Simulation summary

r²SCAN run on Co3Ni(0001) slab (P63/mmc, #194) finished: workfunction = 4.93 eV
r²SCAN run on Ta4ZnB(221) slab (P4/nbm, #125) finished: workfunction = 4.21 eV
r²SCAN run on Sc2NiGe (P21/m), (100) surface, no spin finished: workfunction = 3.29 eV
r²SCAN run on BaTi4O6 (P4/mmm), (201) surface finished: workfunction = 2.34 eV
r²SCAN run on InTi4N3(10-12) slab (P63/mmc, #194) finished: workfunction = 3.28 eV
r²SCAN+rVV10 run on Sb8Te3(01-18) slab (R-3m, #166) finished: workfunction = 4.27 eV
r²SCAN run on K6PdGe2(10-11) slab (R-3m, #166) finished: workfunction = 1.83 eV
r²SCAN run on SrNi2Pt3(30-31) slab (P6/mmm, #191) finished: workfunction = 4.02 eV
r²SCAN run on Ti3MoIr2(21-32) slab (P-3m1, #164) finished: workfunction = 3.82 eV
r²SCAN+rVV10 run on CaZrBi(001) slab (I4/mmm, #139) finished: workfunction = 2.40 eV
r²SCAN run on FeCo3 (Fm-3m), (331) surface finished: workfunction = 4.52 eV
r²SCAN run on Sr3Pd4Sb4(121) slab (Immm, #71) finished: workfunction = 3.45 eV